| formula | symmetry | case | functional | remark | ionization energy [eV] |
|---|---|---|---|---|---|
| Cu2BaSb2Se6 | P-1 | (010) slab, 6.8 Å film | HISS | - | 6.06 |
| ScRbGeCl6 | P312 | (11-20) slab, 6.7 Å film | GGA-PBEsol | - | 6.90 |
| SiS2 | Pna2_1 | (100) slab, 11.7 Å film | GGA-PBEsol | - | 6.23 |
| InZnAsSe | R3m | (11-20) slab, 16.7 Å film | r2SCAN meta-GGA | - | 5.36 |
| Rb2SrSn2Se4 | C2/m | (100) surface, 7.9 Å film | HSE12s | - | 5.03 |
| AlSCl | P3m1 | two-dimensional structure, 1 layer | HSE06+D3 | doubtful | 8.79 |
| lanthanum palladium arsenide (LaPdAs) | P6_3/mmc | (11-20) slab, 8.7 Å film | GGA-PBEsol | - | 3.57 |
| NaO4I | C2/c | (001) surface, 5.9 Å film | r2SCAN meta-GGA | - | 8.66 |
| ordered PtS0.75Se1.25 | Pm | two-dimensional structure, 1 layer | rVV10 | doubtful | 5.85 |
| zirconium fluoride (ZrF4) | Ccce | two-dimensional structure, 1 layer | AM05 | - | 9.73 |
| Ba2GeO4 | I4/mmm | (001) slab, 12.9 Å film | GGA-PBEsol | - | 3.14 |
| yttrium scandium indium selenide (Y2ScIn3Se6) | C2/m | (010) slab, 18.0 Å film | GGA-PBEsol | - | 3.54 |
| zirconium tantalum nitride (ZrTaN3) | Pnma | (001) slab, 12.0 Å film | HSE06 hybrid DFT | - | 5.58 |
| K2TeBr4I2 | C2/m | (001) slab, 19.3 Å film | GAM | - | 5.82 |
| CoPTe | Pca2_1 | (100) slab, 8.7 Å film | mBEEF | - | 5.01 |
| SrCO3 | P2_1/m | (010) slab, 7.6 Å film | GGA-PBEsol | - | 5.88 |